{"compound": "Ba2ZnO2I2", "space_group": "C2/m", "method": "HSE06+BSE", "refractive index at 589 nm with excitons": 2.212}